{"compound": "VWGeSi3", "space_group": "Amm2", "method": "MACE-MPA-0 (machine-learned potential)", "remark": "without LO-TO splitting", "top zone-centre optical mode [cm-1]": 353}
{"compound": "Ca2Au4InAl3", "space_group": "P-4m2", "system": "neutral In-on-Au antisite (site 1 of 3), 30-atom cell", "method": "r²SCAN", "electronic DOS in a window of about ±0.4 eV centered on the Fermi energy [states/eV per atom]": 0.380}
{"compound": "potassium gold bromide (KAuBr6)", "space_group": "P-1", "system": "Sr_K, 1/4 substitution", "method": "MS-B86bl", "remark": "doubtful: it includes the strain energy of another functional's geometry", "substitution energy [eV]": -1.5}
{"compound": "Pd3Au7", "space_group": "C2/m", "method": "LDA", "electronic DOS in a window of about ±0.4 eV centered on the Fermi energy [states/eV per atom]": 0.395}